With r2SCANh, we obtain for wollastonite-1A (monocalcium silicate) (remark: without LO-TO splitting) a highest optical phonon frequency at Γ of 1083 cm-1.

Calculations on Na2ZnSiO4 (space group Pc) with r2SCAN+rVV10 (remark: without LO-TO splitting) yield a highest optical phonon frequency at Γ of 963 cm-1.